Simulation summary

crystal & symmetry & system & theory & remark & result \\
\hline
diamond cubic Si & Fd-3m, #227 & Zn_Si–Cr_i center, charge -1, spin 5/2, about C3v symmetry, nucleus: Si with 4 Si at 2.36 Å, 4.59 Å from the atom with the most spin, mean of 3 alike & r2SCAN on HSE06 geometries & the isotropic part lacks core polarization & ²⁹Si isotropic hf coupling (A_xx + A_yy + A_zz)/3 -4.44 MHz; axial spin-dipolar term b of the ²⁹Si A-tensor (A∥ = a_iso + 2b) -0.13 MHz \\
initially bare Ru(10-10), after adsorbing 8.7 Cl per nm² & - & removal of one surface atom as RuCl4(g), 0.92 nm² cell & rev-vdW-DF2//r2SCAN+rVV10 & not checked against measurements; an upper bound; its electronic state is in doubt; r2SCAN+rVV10's magnetism here may be an artefact & energy of removal at the most favourable site found, using surface ligands where any are needed 8.63 eV \\
O2 molecule at an interstitial site in amorphous InGaZnO with an In:Ga:Zn ratio of 1:4:1 & - & for E_F at the CB minimum and a reservoir of O2 gas, at the edge of a void where it settles at charge 0 as triplet O2, one O having zero metal coordination and its partner attached to In at 2.50 Å & DD-PBE0 & a learned potential made the glass; not checked against measurements, and a related check on crystals missed; without dispersion; one site in one model & formation energy of the defect in the 0 charge state 1.45 eV; formation energy of the defect in the -1 charge state -0.05 eV; formation energy of the defect in the -2 charge state -1.37 eV \\
Ti2CN & I41/amd, #141 & rhenium diffusion by exchange with a vacancy, ordered compound, not a random alloy, X_Ti–V_Ti pair (X = migrating atom) & r2SCAN meta-GGA & not checked against measurements & E_b(solute–vacancy), with E_b > 0 for attraction 0.48 eV \\
4H-SiC & P63mc, #186 & Gd_C, polytype 4H, C k-site, q = +2, 1 unpaired e⁻, Gd relaxed off-site, carrier scattering excluded, N_def = 1E20/cm³, directional avg. & PBEsol (partly with r2SCAN force constants) + T-matrix and Boltzmann transport & the same calculation in r2SCAN missed its lab check on dopants that give free carriers; leaves out scattering by the defect's spin or reorientation; may not be converged in the phonon mesh; from a small supercell, whose images affect the defect strongly; rough, as its distortion may be an artifact of one k-point & lattice thermal conductivity κ_L at 300 K in the mass-only approximation for defect scattering 133 W/mK \\
wurtzite AlN & P63mc & Zn on Al's site next to a vacancy of N, charge +2, atom: Zn with 3 N at 1.93 to 1.94 Å, part of the defect & r2SCAN ΔSCF & such values missed their lab check, which had only other elements & ΔE_B(Zn 2p) relative to Zn_Al (q = -1) 2.30 eV; initial-state contribution to the Zn 2p core-level shift relative to substitutional Zn on the Al site in charge state -1 2.47 eV; final-state contribution to the Zn 2p core-level shift relative to Zn on the Al site in charge state -1 -0.17 eV \\
one additional He atom incorporated in an amorphous Ru50Ta50 matrix & - & in one cell, at the most stable site, with nearby atoms Ta 1.96, Ru 2.42, Ru 2.56 Å away & r2SCAN meta-GGA & a learned potential made the glass & He Bader charge -0.11 e; approx. partial volume V_He 11.3 Å^3; Δr_max over all host atoms (found for Ru) 1.31 Å \\
amorphous HfO2 with 6.7 F atoms/nm² & - & C atom (bonded to H, 2 C and Ru, and to Hf of the surface) of intact adsorbed Ru(EtCp)2, coverage 0.84 × 10¹⁴ cm⁻² & PBEsol ΔSCF on r2SCAN+rVV10 geometries & not checked against measurements; one small patch, and a learned potential made the glass; the surface is metastable, as it has a lower form & core-level C 1s binding-energy shift (relative to C bonded to H, 2 C and Ru in gaseous Ru(EtCp)2, 1.43, 1.43 and 2.18 Å from its heavy neighbours) 0.30 eV \\
β-phase Si3N4 (0001) surface with areal densities of 6.0 NH2/nm² and 6.0 NH/nm² & - & band of the rock of CH3 bonded to C (mixed with the skeletal bend at Mo bonded to four N; the 4th highest in wavenumber of 4 such; one mode per cell) at the reacting site after the step N-H* + Mo(NtBu)2(NMe2)2 → N-Mo(NtBu)2(NMe2)* + HNMe2, A_cell = 1.5 nm² & GGA-PBEsol & such values missed their lab check in r2SCAN+rVV10; the product may have lower forms; less sure, as it couples to atoms that were held & ν̃_harm 297 cm^-1 \\
polar Pca2₁ phase of Hf0.5Zr0.5O2 with 12.5 cat.% Y and F on 6.25% of anion sites & - & no applied stress, one quasirandom Hf14Zr14Y4O60F4 supercell, single-domain homogeneous reversal by way of the T phase (P4_2/nmc) & HSE06 on r2SCAN+rVV10 geometries & the tetragonal structure is distorted & calculated energy gap (at the transition state) 5.9 eV \\
ZrSi2 & Cmcm, #63 & Cl_i migration, in its equilibrium configuration Cl kicks out a host Si atom and occupies its site & RPBE on rescaled r2SCAN geometries & not checked against measurements; reaching this path from the most stable site may cost more & activation energy for migration along [100] neglecting zero-point energy 1.11 eV; energy barrier for [100] diffusion with zero-point vibrational energy from r2SCAN 1.09 eV \\
Ga-Zn-O in the amorphous phase (Ga:Zn at. ratio 2:1) & - & O atom (bonded to 2 Ga and 1 Zn; 3.45 Å from the defect) at interstitial H (charge +1; as a hydroxyl; nearest metals Ga at 2.3 Å, Zn at 2.5 Å, Zn at 2.5 Å, Ga at 2.9 Å and Ga at 3.1 Å) & r2SCAN meta-GGA & such values missed their lab check; a learned potential made the glass & electric quadrupole coupling constant C_Q of the O-17 nucleus 5.31 MHz; electric-field-gradient (EFG) asymmetry η 0.29 \\